{"compound": "Y2NiAuC", "space_group": "P4/mmm", "method": "r²SCAN", "2p-projected electron count per C site in the occupied bands": 3.5, "occupied C 2p band center relative to the Fermi level [eV]": -3.50}
{"compound": "orthorhombic Ba7Bi3N2", "space_group": "Cmmm, No. 65", "method": "r2SCAN+rVV10", "2p-projected electron count per N site in the occupied bands": 4.6, "occupied N 2p band center relative to the Fermi level [eV]": -1.46}